DFT results

According to GGA-PBEsol, a neutral Ag-site vacancy (V(Ag)) (10-fold site) in β-Ag2Te in P21/c (simulation box of 24 atoms) (remark: doubtful) has a mean density of states in a window of roughly ±0.4 eV centred on EF of 0.205 states/eV per atom.

At the PBE+D4 level, zinc replacing boron in AlBN₂ in Pmc2₁, no. 26 (1 in every 16 substituted) shows a calculated widest gap in the density of states around EF of 4.135 eV and a calculated energy gap between occupied and unoccupied states of 0.000 eV.

At the GGA-PBEsol level, a Si atom occupying an As lattice site (Si(As)) (site 1 of 2) in rhombohedral ordered GaP0.5As0.5 in R3m (1 in every 8 substituted) shows a substitution energy E_sub of 1.3 eV.

At the GGA-PBEsol level, chalcopyrite CuAlSe2 in I-42d shows a unit cell dimension a of 5.562 Å, a unit-cell edge length c of 11.04 Å, a density ρ of 4.835 g/cc, an average nearest-neighbor distance ⟨dNN⟩ of 2.398 Å and a minimum nearest-neighbour distance of 2.394 Å. As measured, it has a = 5.602, c = 10.95 Å (chalcopyrite) and a density of 4.7 g/cm³ (chalcopyrite).